DFT (r2SCAN) run on Si: silicon with 3 Au added and 1 Si removed, in charge state −1, structure 6412eb finished: energy referenced to the starting point = -1.07 eV
PBEsol run on HfO2: monoclinic HfO2 with 2 N and 1 O added, structure 9dea68 finished: energy referenced to the starting point = 0.34 eV
PBEsol run on SiC: 4H-SiC with 2 Al, 1 C and 1 N added, and 2 Si removed, in charge state −2, structure 6a67b8 finished: energy referenced to the starting point = -3.20 eV
DFT (r2SCAN) run on CdTe: CdTe with 1 As and 3 Se added, and 3 Te removed, in charge state +1, structure 067af1 finished: energy referenced to the starting point = -0.07 eV
PBEsol run on GaN: GaN with 1 C, 1 Mg and 1 H added, and 1 Ga and 2 N removed, structure 55bd2a finished: energy referenced to the starting point = -1.23 eV
DFT (r2SCAN) run on SiO2: α-quartz with 2 C, 1 N and 1 H added, and 2 Si removed, structure ff522c finished: energy referenced to the starting point = -0.52 eV
PBEsol run on Al2O3: α-Al2O3 with 4 N added and 2 O removed, in charge state −2, structure 1d26dc finished: energy referenced to the starting point = -0.38 eV